Q: What does r2SCAN+rVV10 give for the etch step (*O)3Si(OH) + HF(g) + H2O(g) → (*O)3SiF + H2O(g) + H2O(g) (HF replacing OH, with H2O as the proton's relay) on amorphous SiO₂ (4.1 OH/nm²) (initial Si site coordination: 4 O at 1.60/1.63/1.64/1.64 Å, A_cell = 1.45 nm²) (remark: one patch of a glass that a learned potential made; one site of one small amorphous model; the surface is metastable, as it has a lower form)?
A: The lower bound on the imaginary frequency of the first-order saddle point is 103 cm-1.

Q: What does LAK give for cubic Hf₂Pd (Fd3̄m) (r2SCAN-relaxed structure) (remark: it has a gap, or nearly one, in some functional, so may be no metal)?
A: The ballistic conductance per unit area across the (001) plane is 0.191 ×10¹⁵ S/m², the ballistic conductance per unit area across the (110) plane is 0.183 ×10¹⁵ S/m² and the ballistic conductance per unit area across the (111) plane is 0.188 ×10¹⁵ S/m².